H3O⁺-mediated Ga–N bond hydrolysis in GaF2(H2O)–NHGa(OH)2(H2O) (GaN cluster model) in aqueous solution (explicit solvation by 3 extra waters, 1 molar etchant, hydrolytic mechanism) was studied in B3LYP-D4/C-PCM (remark: this method missed its lab check; the metal has fewer neighbors than in many solids, so may react far more easily than its film; the metal may hold too few waters; ωB97M-V's barriers on metals are below measured ones; forms with a further bridge, which can be much lower, were left out), where its Gibbs free energy increase at 25 °C between the two points that define the ωB97M-V barrier equals 64.2 kJ/mol. Within hybrid DFT (HSE06), Al on Ge's site next to interstitial H in α-quartz GeO2 (P3121) (charge +1, spin 1/2, about C1 symmetry, nucleus: Ge with 4 O at 1.73 to 1.74 Å, 3.56 Å from the atom with the most spin) (remark: HSE06, which gave the structure, may spread the hole too far) is found to have an e²qQ/h of ⁷³Ge of -8.64 MHz, a quadrupolar asymmetry parameter ηQ of 0.85, a Voronoi spin population of the atom of -0.001 electrons and a p-orbital spin population in the atom's PAW sphere of -0.001 electrons. Within rev-vdW-DF2//r²SCAN+rVV10, the reaction NH3(g) → N(surface) + 3/2 H2(g) on Al(100) + 3.1 N/nm² (adsorbed on the bare surface) (1.27 nm² surface cell) (remark: r2SCAN+rVV10 missed its lab check; a rebuilt layer, which a real surface needn't reach) is found to have a coverage-averaged reaction energy, 0 → this coverage of -0.80 eV. antipolar Pbca-Hf0.5Zr0.5O2 with 6.25% of the host cations replaced by lutetium and 1.56% of the oxygen sites left vacant to compensate (epitaxial constraint: polar phase (111), biaxial strain 0%, orientation of lowest energy for this phase, 1 SQS, Hf15Zr15Lu2O63) was studied in DFT (LDA) (remark: not checked against measurements), where its shortest pseudocubic lattice parameter equals 4.984 angstrom, its intermediate edge length of the pseudocubic cell equals 5.044 angstrom and its longest edge of the pseudocubic cell equals 5.197 angstrom. Within HSE06 on r²SCAN geometries, an H atom (neighbours Ga at 1.56 Å (which has 3 O); nearest O at 2.66 and 2.74 Å; H at 2.25 Å) at an O vacancy holding two H (charge 0; as two H on metals; the missing O was bonded to 1 In, 1 Ga and 1 Zn; nearest metals Ga at 1.7 Å, Zn at 2.1 Å, In at 2.3 Å, Ga at 3.3 Å and Ga at 3.7 Å) in amorphous In-Ga-Zn-O (In:Ga:Zn = 1:4:1) (remark: such values missed their lab check, which had only other elements; a learned potential made the glass) is found to have a quadrupolar coupling C_Q(²H) of 0.072 MHz and a ηQ of 0.16. An O atom (bonded to 1 In and 3 Zn at 1.96 to 2.23 Å) (the higher in coupling of 2 such) in amorphous In-Zn-O with In:Zn = 1:2 (quenched, defect-free, sample ID 4) was studied in r²SCAN with semicore states (remark: such values missed their lab check; a learned potential made the glass), where its NQCC C_Q for ¹⁷O equals 2.72 MHz. Gallium diffusion via vacancies in niobium nitride (P-6m2) (substituting for Nb, as a complex with a vacant Nb site) was studied in PBEsol on r²SCAN geometries (remark: not checked against measurements), where its solute–vacancy binding enthalpy at 0 K (positive when the pair is bound) equals 0.35 eV. Within HSE06 ΔSCF on r²SCAN geometries, a Ga atom (with a share of the trapped electrons; neighbours O at 1.87, 1.87 and 2.04 Å; nearest metal Zn at 2.40 Å; 1.45 Å from the defect) at an O vacancy with one H 2.7 Å away (charge -1; as H on metal; the missing O was bonded to 1 Ga and 2 Zn; the metals nearest to the vacant site are Ga at 1.4 Å, Zn at 1.8 Å, Ga at 2.9 Å, Zn at 3.4 Å and Ga at 3.7 Å) in InGaZnO4 in a low-density amorphous state at 5.53 g/cm³ (remark: not checked against measurements; a learned potential made the glass; metals trap two of the electrons, and in HSE06 such forms are almost never as stable as charge +1; without the cell's charged background, about 0.2 eV higher per unit of positive charge) is found to have a core-electron binding energy shift ΔCEBE of Ga 2p from the Ga mean in the defect-free film of -0.86 eV.